Simulation summary

Q: What does DFT (r2SCAN) give for a Zn atom (bonded to 4 O; to 5 O without the defect; 2.77 Å from the defect) at interstitial H (charge +1; as a hydroxyl; nearest metals Zn at 2.3 Å, Ga at 2.5 Å, In at 2.7 Å, Zn at 2.8 Å and Ga at 3.0 Å) in amorphous In-Ga-Zn oxide (In:Ga:Zn = 1:2:1) (remark: such values missed their lab check; a learned potential made the glass; includes a lasting rearrangement of the glass)?
A: The ⁶⁷Zn quadrupole coupling C_Q (eQV_zz/h) is 34.1 MHz and the EFG asymmetry parameter η is 0.39.

Q: What does rev-vdW-DF2 give for the H-transfer step from adsorbed N(CH3)3 to the Ni(111) surface, N(CH3)3* → CH3N(CH2)CH3* + H* (remark: not checked against measurements)?
A: The reaction energy at infinite separation of the adsorbed species is -0.05 eV.

Q: What does DFT (r2SCAN) give for LaRu2As2 [I4/mmm] (r2SCAN structure)?
A: The ballistic-limit conductance per cross-sectional area, current crossing the (001) plane is 0.663 ×10¹⁵ S/m², the ballistic-limit conductance per cross-sectional area, current crossing the (100) plane is 0.387 ×10¹⁵ S/m², the ballistic-limit conductance per cross-sectional area, current crossing the (110) plane is 0.373 ×10¹⁵ S/m², the ballistic-limit conductance per cross-sectional area, current crossing the (101) plane is 0.447 ×10¹⁵ S/m² and the ballistic-limit conductance per cross-sectional area, current crossing the (111) plane is 0.414 ×10¹⁵ S/m².

Task: estimate the r2SCAN+rVV10 result for tetragonal P42/nmc HfO2 co-doped with Y on 12.5% of cation sites and F on 6.25% of anion sites (zero stress, one Hf28Y4O60F4 special quasirandom structure (SQS)) (remark: the tetragonal cell is distorted, and is tetragonal only on average).
Answer: unit-cell volume per cation site 33.90 Å^3

Q: What does r2SCAN+rVV10 give for one Au atom on suspended graphene with a C mono-vacancy under 6% tensile biaxial strain (at the saddle point for penetration through the sheet)?
A: The absolute out-of-plane displacement from the sheet mid-plane is 0.00 Å, the Q_B(Au) is 0.45 e, the m_Hirshfeld(Au) is 0.10 μB, the total spin moment of the cell is 1 μB, the minimum Au–C separation is 1.89 Å and the sheet distortion energy (E_dist) is 1.11 eV.

Task: estimate the DFT (r2SCAN) result for a Zn atom (bonded to 4 O; 3.64 Å from the defect) at an O vacancy holding two H (charge 0; as two H on metals; the missing O was bonded to 3 In and 1 Zn; nearest metals Zn at 1.9 Å, In at 2.2 Å, In at 2.2 Å, In at 2.3 Å and Zn at 3.0 Å) in amorphous-phase InGaZnO4 (remark: not checked against measurements; a learned potential made the glass; with the core hole its sign may differ).
Answer: initial-state contribution to the Zn 1s binding energy shift from the average over Zn atoms in the defect-free film 0.15 eV and change in the atom's initial-state Zn 1s binding energy on introducing the defect 0.05 eV

Task: estimate the scalar-relativistic PBE0 result for the Mg–Rh pair (neutral atoms, isolated) (lowest state found, E(AB) − E(A) − E(B)) (remark: not checked against measurements).
Answer: energy relative to the separated atoms at R = 1.1 Å 56.65 eV, energy relative to the separated atoms at R = 1.2 Å 35.74 eV, energy relative to the separated atoms at R = 1.3 Å 22.57 eV, energy relative to the separated atoms at R = 1.4 Å 14.32 eV, energy relative to the separated atoms at R = 1.5 Å 9.110 eV and energy relative to the separated atoms at R = 1.6 Å 5.457 eV

Q: What does rev-vdW-DF2 give for the reaction 3 IrCl(CO)3(g) + 13/6 Si3H8(g) → Ir3Si5(s) + 3/2 SiCl2(g) + 9 CO(g) + 26/3 H2(g) (remark: this method missed its lab check, putting depositions too far uphill)?
A: The ΔE_rxn (electronic) is -0.65 eV, the reaction free energy at 200 °C with each gas at 1 bar is -9.28 eV, the reaction free energy at 300 °C with each gas at 1 bar is -10.89 eV and the reaction free energy at 400 °C with each gas at 1 bar is -12.49 eV.

Task: estimate the HSE06 + transition-state theory with r2SCAN prefactors result for a molecule of H2 occupying an interstice in an amorphous oxide of Ga and Zn in the atomic ratio 1:2 (averaged over void-adjacent sites) (remark: a learned potential made the glass; not checked against measurements).
Answer: log10 of the lowest-barrier hop rate per second, H2 → H on metal + hydroxyl, charge 0, 100 °C 5.9, log10 of the lowest-barrier hop rate per second, H2 → H on metal + hydroxyl, charge 0, 250 °C 7.5 and log10 of the lowest-barrier hop rate per second, H2 → H on metal + hydroxyl, charge 0, 400 °C 8.4

Q: What does PBE0-D3(BJ)//ωB97X-D3(BJ) give for the reaction WCl2(OH)(g) + e⁻ → WCl2⁺(g) + OH(g) + 2e⁻ (remark: not checked against measurements)?
A: The thermochemical threshold at 0 K is 12.77 eV.

Task: estimate the ωB97M-V//ωB97X-D3(BJ) result for the dissociation of Y(SH)3⁺ into Y(SH)2 and SH⁺ in the gas phase (remark: not checked against measurements).
Answer: dissociation energy (T = 0 K) 5.71 eV

Q: What does r2SCAN-D4/SMD//B3LYP-D4 with 12 explicit outer waters give for [MoO2(OH)(H2O)3]⁺ = [MoO2(OH)2(H2O)] + H2O + H⁺ (aqueous) (remark: the same calculation in ωB97M-V/SMD missed its lab check; the method's mean absolute error on like measurements is 2.6 log units)?
A: The pK_a at 25 °C is 2.1.

Task: estimate the ωB97M-V/SMD//B3LYP-D4 result for the aqueous cleavage of the Si-H bond of Si(NH2)3-H (a cluster model of hydrogen-rich nitride or polysilazane) by water (3 further explicit waters, in pure water, associative path) (remark: this method missed its lab check).
Answer: electronic energy of the third intermediate relative to the separated reactants (with the bond broken and a new group on the center) -64.5 kJ/mol, electronic energy ΔE of transition state 4 (H transfer) with respect to the free reactants -48.5 kJ/mol and electronic energy of the product complex relative to the isolated reactants -130.1 kJ/mol

Q: What does HSE06 ΔSCF on r2SCAN geometries give for an O atom (neighbours Ga at 1.97 Å (which has 5 O), Zn at 1.97 Å (4 O), In at 2.06 Å (4 O), In at 2.51 Å (4 O); 2.74 Å from the defect) at an O vacancy holding one H (charge +1; as H on metal; the missing O was bonded to 3 In and 1 Zn; nearest metals Zn at 1.9 Å, In at 2.1 Å, In at 2.5 Å, In at 2.6 Å and Zn at 3.5 Å) in amorphous InGaZnO_x (In/Ga/Zn molar ratio 2/1/1) (remark: not checked against measurements; a learned potential made the glass; without the cell's charged background, about 0.2 eV higher per unit of positive charge)?
A: The XPS chemical shift ΔE_b of the O 1s level relative to its mean in the defect-free film is 0.29 eV.

Q: What does PBEsol + Boltzmann transport give for Ta-adsorbed bcc Mo(100), 1 Ta atom per simulation cell (cell cross-section parallel to the surface: 159 Å²) (remark: the same calculation in r2SCAN missed its lab check; the bare face reconstructs in this cell)?
A: The surface diffuseness 1 − p (0 = fully specular) is 0.701, the excess resistivity × film thickness per surface, thick-film limit is 8.59 μΩ cm nm, the σ_d (diffuse scattering, per defect) is 12.4 Å² and the defect contribution to resistivity times film thickness, relative to the clean surface and normalized to 1 defect/nm² is 1.52 μΩ cm nm.

Q: What does r2SCAN+rVV10 give for a free-standing (101) slab of polar orthorhombic (Pca21) Hf0.5Zr0.5O2 with 8 cation layers (polarization along the c axis, alternating Hf/Zr layers, coverage of 3 H2O per 37 Å² on each surface) (remark: not checked against measurements; it may have no barrier to the lower form; only metastable)?
A: The effective coordination number (ECoN) of cation layer 7 from the positive polar face is 6.7 and the effective coordination number (ECoN) of cation layer 8 from the positive polar face is 6.4.